crystal; system; theory; remark; net s spin on the atom (in its PAW sphere) [electrons]; net p spin on the atom (in its PAW sphere) [electrons]; net d spin on the atom (in its PAW sphere) [electrons]
a-InGaZnO4 model prepared by cooling at 270 K/ps; "In atom (neighbours O at 2.11, 2.16, 2.21 and 2.23 Å; nearest metal Zn at 2.86 Å; 3.44 Å from the defect) with the most spin in its sphere at an O vacancy holding one H (charge 0; as H on metal; the missing O was bonded to 1 In and 2 Ga; nearest metals Ga at 1.7 Å, Ga at 1.7 Å, Zn at 2.9 Å, In at 3.4 Å and Zn at 3.5 Å)"; LAK on r2SCAN geometries; "a learned potential made the glass; this form is never the stable one in HSE06"; 0.129; 0.078; 0.006